{"compound": "CuCoAl2", "space_group": "Fm-3m", "method": "PBEsol", "electronic DOS in a window of about ±0.2 eV centered on the Fermi energy [states/eV per atom]": 0.515, "average Fermi velocity [10⁵ m/s]": 5.523}
{"compound": "RuPdSi4", "space_group": "R-3m", "method": "LDA", "electronic DOS in a window of about ±0.2 eV centered on the Fermi energy [states/eV per atom]": 0.349}
{"compound": "GeSi3C", "space_group": "Cm", "system": "(001) biaxial strain, ε = +3%", "method": "PBE", "electronic DOS in a window of about ±0.2 eV centered on the Fermi energy [states/eV per atom]": 0.041}
{"compound": "NiRu", "space_group": "R-3m", "system": "on the lattice of NiFe", "method": "PBEsol", "electronic DOS in a window of about ±0.2 eV centered on the Fermi energy [states/eV per atom]": 1.150, "average Fermi velocity [10⁵ m/s]": 4.041, "maximum spin magnetic moment on a single atom [μB]": 0.000}
{"compound": "TiTaTe4", "space_group": "P-3m1", "method": "PBE", "electronic DOS in a window of about ±0.2 eV centered on the Fermi energy [states/eV per atom]": 0.593}
{"compound": "ordered Hg3P0.5As0.5", "space_group": "P-6m2", "method": "PBE+D3(BJ)", "electronic DOS in a window of about ±0.2 eV centered on the Fermi energy [states/eV per atom]": 0.441}
{"compound": "Ta2S5", "space_group": "Cmmm", "system": "at p = 1.5 GPa", "method": "r2SCAN", "electronic DOS in a window of about ±0.2 eV centered on the Fermi energy [states/eV per atom]": 0.479}
{"compound": "SrPbRu2O6", "space_group": "Amm2", "system": "(001) biaxial strain, ε = +1.6%", "method": "PBEsol", "electronic DOS in a window of about ±0.2 eV centered on the Fermi energy [states/eV per atom]": 0.534, "energy relative to the unstrained structure [meV/atom]": 5.894, "average in-plane stress (tensile positive) [GPa]": 5.122}
{"compound": "TaReS3Te", "space_group": "P3m1", "method": "vdW-DF2", "electronic DOS in a window of about ±0.2 eV centered on the Fermi energy [states/eV per atom]": 0.930}
{"compound": "Cr3NiBi4", "space_group": "P-3m1", "method": "LAK", "electronic DOS in a window of about ±0.2 eV centered on the Fermi energy [states/eV per atom]": 0.401, "spin polarisation near the Fermi level [%]": 54.49, "maximum spin magnetic moment on a single atom [μB]": 3.708}
{"compound": "Ru6Ge2Si", "space_group": "P-6", "system": "(0001) biaxial strain, ε = -1%", "method": "PW91", "electronic DOS in a window of about ±0.2 eV centered on the Fermi energy [states/eV per atom]": 0.833, "energy relative to the unstrained structure [meV/atom]": 3.595, "average in-plane stress (tensile positive) [GPa]": -4.048}
{"compound": "SrCaHfAlO6", "space_group": "F-43m", "system": "(001) biaxial strain, ε = -4.5%", "method": "PBE", "electronic DOS in a window of about ±0.2 eV centered on the Fermi energy [states/eV per atom]": 0.436, "energy relative to the unstrained structure [meV/atom]": 57.91, "average in-plane stress (tensile positive) [GPa]": -17.82}
{"compound": "Nb2RuPt", "space_group": "P4/mmm", "method": "r2SCAN", "remark": "doubtful", "electronic DOS in a window of about ±0.2 eV centered on the Fermi energy [states/eV per atom]": 0.755}
{"compound": "ZrNbCN", "space_group": "P4/mmm", "method": "PBEsol", "electronic DOS in a window of about ±0.2 eV centered on the Fermi energy [states/eV per atom]": 0.359, "average Fermi velocity [10⁵ m/s]": 7.824}
{"compound": "TaWMo2N4", "space_group": "P3m1", "method": "PW91", "electronic DOS in a window of about ±0.2 eV centered on the Fermi energy [states/eV per atom]": 0.705}
{"compound": "PtNiTe2", "space_group": "R3m", "system": "+1% biaxial strain in the (0001) plane", "method": "LDA", "electronic DOS in a window of about ±0.2 eV centered on the Fermi energy [states/eV per atom]": 0.512, "average Fermi velocity [10⁵ m/s]": 6.881, "energy relative to the unstrained structure [meV/atom]": 2.056, "average in-plane stress (tensile positive) [GPa]": 1.639}
{"compound": "VTaO4", "space_group": "Cmmm", "method": "PW91", "electronic DOS in a window of about ±0.2 eV centered on the Fermi energy [states/eV per atom]": 0.527, "spin polarisation near the Fermi level [%]": 94.17, "maximum spin magnetic moment on a single atom [μB]": 1.692}
{"compound": "TaPtS4", "space_group": "P2/m", "method": "r2SCAN+rVV10", "electronic DOS in a window of about ±0.2 eV centered on the Fermi energy [states/eV per atom]": 0.549}
{"compound": "HfVS4", "system": "sheet, +1.6% uniaxial strain in its plane, at right angles to a shortest lattice vector, other dimensions held", "method": "PBE", "electronic DOS in a window of about ±0.2 eV centered on the Fermi energy [states/eV per atom]": 0.460, "spin polarisation near the Fermi level [%]": 95.59, "maximum spin magnetic moment on a single atom [μB]": 1.069, "energy relative to the unstrained structure [meV/atom]": 1.832, "uniaxial membrane stress (negative in compression) [N/m]": 1.133}
{"compound": "SrZn2Sb2", "space_group": "P-3m1", "method": "PBEsol", "electronic DOS in a window of about ±0.2 eV centered on the Fermi energy [states/eV per atom]": 0.041}
{"compound": "ordered PtS0.5Se1.5", "space_group": "P3m1", "method": "LDA", "remark": "doubtful", "electronic DOS in a window of about ±0.2 eV centered on the Fermi energy [states/eV per atom]": 0.208}
{"compound": "TaPbSe2", "space_group": "P-6m2", "system": "[0001]–[1-100] shear strain: +4.5%", "method": "LDA", "electronic DOS in a window of about ±0.2 eV centered on the Fermi energy [states/eV per atom]": 0.441, "average Fermi velocity [10⁵ m/s]": 4.834}
{"compound": "TiNb3Ru4", "space_group": "P4/mmm", "system": "-2.4% biaxial strain in the (001) plane", "method": "PBE", "electronic DOS in a window of about ±0.2 eV centered on the Fermi energy [states/eV per atom]": 1.130, "energy relative to the unstrained structure [meV/atom]": 6.318, "average in-plane stress (tensile positive) [GPa]": 0.023}
{"compound": "orthorhombic Cu2GeSe3", "space_group": "Imm2", "method": "PBEsol", "electronic DOS in a window of about ±0.2 eV centered on the Fermi energy [states/eV per atom]": 0.153}
{"compound": "Mg3Bi", "space_group": "Pm-3m", "method": "r2SCAN", "electronic DOS in a window of about ±0.2 eV centered on the Fermi energy [states/eV per atom]": 0.362, "stiffness matrix element C11 [GPa]": 54.35, "stiffness matrix element C12 [GPa]": 38.10}
{"compound": "IrPtGe2", "space_group": "Pmc21", "method": "PBE", "electronic DOS in a window of about ±0.2 eV centered on the Fermi energy [states/eV per atom]": 0.166}
{"compound": "bcc Ta", "method": "rSCAN", "electronic DOS in a window of about ±0.2 eV centered on the Fermi energy [states/eV per atom]": 1.265, "average Fermi velocity [10⁵ m/s]": 6.157}
{"compound": "Ti3MoSi3Ge", "space_group": "Pmm2", "system": "(001) biaxial strain, ε = -2.4%", "method": "PBEsol", "electronic DOS in a window of about ±0.2 eV centered on the Fermi energy [states/eV per atom]": 0.615, "energy relative to the unstrained structure [meV/atom]": 8.537, "average in-plane stress (tensile positive) [GPa]": -3.417}
{"compound": "ordered Hf0.5Zr0.5N", "space_group": "P4/mmm", "system": "+1.6% equibiaxial strain in (001), other strain components zero", "method": "r2SCAN", "electronic DOS in a window of about ±0.2 eV centered on the Fermi energy [states/eV per atom]": 0.317, "average Fermi velocity [10⁵ m/s]": 9.972, "energy relative to the unstrained structure [meV/atom]": 11.82, "average in-plane stress (tensile positive) [GPa]": 9.990}
{"compound": "SnPbGe2", "space_group": "P-4m2", "system": "uniaxially strained by +0.75% along [100]", "method": "PBE", "electronic DOS in a window of about ±0.2 eV centered on the Fermi energy [states/eV per atom]": 0.134, "energy relative to the unstrained structure [meV/atom]": 0.251, "stress along the uniaxial loading direction (positive for tension) [GPa]": 0.427}
{"compound": "Ag", "space_group": "Im-3m", "method": "LDA", "remark": "doubtful", "electronic DOS in a window of about ±0.2 eV centered on the Fermi energy [states/eV per atom]": 0.271, "energy relative to fcc [meV/atom]": 48.29}
{"compound": "Au4AgIn2Sn", "space_group": "Pmm2", "system": "uniaxially strained by -1.5% along [100]", "method": "PBEsol", "electronic DOS in a window of about ±0.2 eV centered on the Fermi energy [states/eV per atom]": 0.319, "energy relative to the unstrained structure [meV/atom]": 0.578, "stress along the uniaxial loading direction (positive for tension) [GPa]": -0.666}